compound & space group & case & method & remark & result \\
\hline
V$_{5}$Mo & Cmmm & - & DFT-r2SCAN & - & G 47.2 GPa; modulus of elasticity 130 GPa; Poisson's ratio ν 0.37; mass density 7.08 g/cc; inverse volume compressibility 169 GPa; A^U 1.4 \\
TiNb$_{2}$Ge & Cmcm & - & DFT-r2SCAN & - & mean net atomic charge of Ti from Bader analysis 1.27 e; mean net atomic charge of Nb from Bader analysis 0.16 e; mean net atomic charge of Ge from Bader analysis -1.59 e \\
Cm$_{2}$TeI$_{2}$ & R$\bar{3}$m & - & r2SCAN+rVV10 & - & formation energy from the elements -1.42 eV per atom \\
Sr3La2YTe6 & C2/m & - & r2SCAN+rVV10 & - & G 27.1 GPa; modulus of elasticity 68.6 GPa; Poisson's ratio ν 0.26; mass density 5.66 g/cc; inverse volume compressibility 48.6 GPa; A^U 2.2 \\
C$_{15}$H$_{12}$CrN$_{2}$O$_{2}$S$_{2}$ & P$\bar{1}$ & - & r2SCAN+rVV10 & - & energy above hull (E$_{hull}$) 306 meV/atom; crystal binding energy relative to isolated atoms 5.05 eV per atom; mass density 1.69 g/cc \\
SrCa$_{2}$Cu$_{2}$Ge$_{2}$ & R$\bar{3}$m & - & DFT-r2SCAN & - & magnitude of C$_{Q}$(Ca) 2.46 MHz; highest Ca NQR frequency 0.528 MHz; principal EFG component V$_{zz}$ at the Cu site 8.35 ×10²¹ V/m²; η of the EFG at Cu 0.00; magnitude of C$_{Q}$(Cu) 44.4 MHz; highest Cu NQR frequency 22.2 MHz \\
SrRh$_{2}$ & Fd$\bar{3}$m & - & DFT-r2SCAN & - & Rh magnetic moment 0.29 Bohr magnetons \\
SrCuZnGe$_{2}$ & I$\bar{4}$m2 & - & DFT-r2SCAN & - & ħω_p (intraband, unscreened) 4.73 eV; lowest of the three principal unscreened plasma energies 4.11 eV; lowest plasmon energy ħω_pl 14.11 eV; opaque-surface solar absorptance α$_{sol}$ 49 %; visible light transmittance of a 10 nm film 30 %; hyperbolic window width 0.00 eV \\
Tl2NiPd3Se6 & P-3m1 & - & DFT-r2SCAN & - & closest Ni–Se contact distance 2.41 angstrom; closest Pd–Se contact distance 2.47 angstrom; closest Tl–Pd contact distance 3.02 angstrom \\
hexagonal gallium(III) sulfide & - & - & DFT-r2SCAN & - & mean net atomic charge of Ga from Bader analysis 1.32 e; mean net atomic charge of S from Bader analysis -0.88 e \\
V5Mn & Cmmm & - & DFT-r2SCAN & - & principal EFG component V$_{zz}$ at the Mn site 2.44 ×10²¹ V/m²; η of the EFG at Mn 0.04; magnitude of C$_{Q}$(Mn) 19.5 MHz; highest Mn NQR frequency 5.84 MHz \\
Ba$_{4}$AgZn$_{3}$ & Pmm2 & - & DFT-r2SCAN & - & elastic stiffness C11 29.1 GPa; elastic stiffness C12 21.2 GPa; elastic stiffness C13 18.3 GPa; elastic stiffness C22 34.7 GPa; elastic stiffness C23 13.0 GPa; elastic stiffness C33 28.1 GPa \\
Ag$_{3}$Bi$_{3}$NpS$_{8}$ & R$\bar{3}$m & 237Np nuclear gamma resonance (NGR) spectrum & DFT-r2SCAN & - & Np isomer shift δ (vs. NpAl$_{2}$) -4 mm/s \\
Mg3AuN & Pm-3m & - & DFT-r2SCAN & - & G 53.8 GPa; modulus of elasticity 135 GPa; Poisson's ratio ν 0.26; mass density 6.22 g/cc; inverse volume compressibility 93.2 GPa; A^U 0.03 \\
Nb14MoZn & P4/mmm & - & DFT-r2SCAN & metallic, and in good metals electrons carry most of the heat & bulk/shear modulus ratio 7.12; longitudinal wave speed c$_{L}$ 4.92 km s⁻¹; transverse sound velocity 1.69 km s⁻¹; average sound speed v$_{avg}$ 1.92 km s⁻¹; T$_{Debye}$ 220 K; κ$_{ph}$,min 0.68 W/m·K \\
KAg$_{2}$BiCl$_{6}$ & R3 & - & r2SCAN+rVV10 shifted to the HSE06 gap & - & n(E ⊥ c) at 589 nm 1.99; refractive index n in the crystallographic c direction at λ = 589 nm 1.96 \\